Computed values

compound & system & theory & remark & result \\
\hline
OH-terminated α-cristobalite SiO₂(101) with 4.9 OH nm⁻² as single silanols & reaction O-Si(OEt)3* + H → O-Si(OEt)2(OCHMe)* + H2 (hydrogen abstraction by a radical; following O-H* + Si(OEt)4 → O-Si(OEt)3* + EtOH; the grafted Si is bonded to one O of the surface), periodic cell with a 1.63 nm² cross section & r2SCAN+rVV10 & - & highest occupied level of the slab (after the step, with any gaseous product gone, relative to vacuum) -4.49 eV; lowest unoccupied level of the slab (after the step, with any gaseous product gone, relative to vacuum) -1.42 eV; change in the cell's outward dipole (after the step, with any gaseous product gone, from the surface before the step) -0.13 e Å \\
H-capped Si(100)-(2×1) dimer surface, one H per dimer atom, after Cl substitution of 0.8 H per square nanometre & lateral cell area of 1.18 nm² & r2SCAN+rVV10 & this method missed its lab check on level shifts & highest occupied level of the slab (relative to vacuum) -5.42 eV; lowest unoccupied level of the slab (relative to vacuum) -3.99 eV \\
β-Si₃N₄(0001) surface with 6.0 NH₂ groups and 6.0 NH groups per nm² & etch step (*N)2ZrF2 + HF(g) + H2O(g) → (*N)ZrF3 + *NH + H2O(g) (HF breaking the Zr-N back bond, with H2O as the proton's relay; once the site has reacted with 1 HF; Zr in place of the reacting Si atom; the site also has a dative bond to *NH; the site also has a dative bond to *NH2), periodic slab with a lateral area of 1.50 nm² & r2SCAN+rVV10 & - & highest occupied level of the slab (before the step, relative to vacuum) -4.74 eV; lowest unoccupied level of the slab (before the step, relative to vacuum) -0.93 eV \\
clean Ge(100)-p(2×2) with buckled dimers & lateral cell area of 1.28 nm² & HSE06//r2SCAN+rVV10 & - & highest occupied level of the slab (relative to vacuum) -5.07 eV; lowest unoccupied level of the slab (relative to vacuum) -4.41 eV \\